Calculated properties

- cubic KTlNi₂Cl₆ (space group Fm3̄m): r²SCAN+rVV10 shear modulus 29.1 GPa, Young's modulus 73 GPa
- SrMn4O5 (space group C2): r²SCAN+U density 4.47 g/cm³, energy above competing phases 59 meV/atom
- tetragonal NaCoO₂ (space group I4̄2d): r²SCAN+U volume 13.3 Å³/atom
- monoclinic NaPbSbTe₃ (space group Cm): r²SCAN+rVV10 net moment 0.00 μB/atom